With r²SCAN+SOC, we obtain for the (110) surface plane of L21 AlPd2Sc (11.1 Å thick layer) (remark: doubtful: it includes the strain energy of another functional's geometry) a surface energy per unit area of 1.4 J m-2.
Calculations on the (100) surface plane of RuNb4 (#12) (12.9 Å thick layer) with MACE-MPA-0 (machine-learned potential) yield a surface energy per unit area of 2.6 J m-2.
With DFT-r2SCAN, we obtain for the (100) surface plane of ZnSrSb2 (#139) (8.7 Å thick layer) a surface energy per unit area of 0.5 J m-2.
With DFT-HSE06, we obtain for the (11-20) surface of La2Au6Al (P-3m1) (6.3 Å film) (remark: doubtful: it includes the strain energy of another functional's geometry) a surface energy per unit area of 0.9 J m-2.
Calculations on the (11-20) surface plane of Nb2CP MAX phase (8.2 Å thick layer) with DFT-r2SCAN yield a surface energy per unit area of 2.6 J m-2.
With DFT-r2SCAN, we obtain for the (110) surface plane of InCuS2 (#62) (9.2 Å thick layer) a surface energy per unit area of 0.4 J m-2.
With DFT-HSE06, we obtain for the (110) surface plane of NiBaSb (#198) (9.7 Å thick layer) (remark: doubtful: it includes the strain energy of another functional's geometry) a surface energy per unit area of 0.6 J m-2.
Calculations on the (010) surface plane of AgLaBaS3 (#11) (6.4 Å thick layer) with vdW-DF2 (remark: doubtful: it includes the strain energy of another functional's geometry) yield a surface energy per unit area of 0.8 J m-2.
Calculations on the (110) surface plane of MnTa3 (#123) (6.6 Å thick layer) with HISS+SOC (remark: doubtful: it includes the strain energy of another functional's geometry) yield a surface energy per unit area of 3.5 J m-2.
With DFT-r2SCAN, we obtain for the (001) surface plane of Pt2Ca5 (#15) (7.5 Å thick layer) a surface energy per unit area of 0.8 J m-2.
Calculations on the (10-11) surface plane of RuKO3 (#166) (17.9 Å thick layer) with mBEEF (remark: doubtful: it includes the strain energy of another functional's geometry) yield a surface energy per unit area of 0.4 J m-2.
With DFT-r2SCAN, we obtain for the (110) surface plane of W4Ti (#87) (19.9 Å thick layer) a surface energy per unit area of 4.0 J m-2.